{"formula": "hydroxylated β-Ga2O3(010), with 5.8 terminal OH and 5.8 bridging OH per nm²", "case": "surface Ga atom (bonded to 4 O, and to 2 O of the adsorbate; 1.9 Å below the adsorbate-free surface's top heavy atom) beside the adsorbed product of the step OH* + CF3COOH → O2CCF3* + H2O, coverage 0.73 per nm²", "xc": "PBEsol ΔSCF on r2SCAN+rVV10 geometries", "remark": "its lab check passed, but had no case like this; the product may have lower forms", "ΔEB(Ga 2p3/2) relative to the substrate line [eV]": 0.23}